Simulation summary

formula; symmetry; system; functional; remark; lowest eigenvalue of the elastic dipole tensor in charge state 0 (positive for lattice expansion) [eV]; intermediate eigenvalue of the elastic dipole tensor in charge state 0 (positive for lattice expansion) [eV]; largest eigenvalue of the defect force-dipole tensor at charge 0 (positive when the defect expands the lattice) [eV]
monoclinic HfO₂; P2₁/c, No. 14; complex formed by an O vacancy and La at the Hf position, lowest-energy configuration for each charge state; DD-r2SCAN; "the supercell may bias an open shell's anisotropy; not checked against measurements"; 3.8; 13.0; 18.0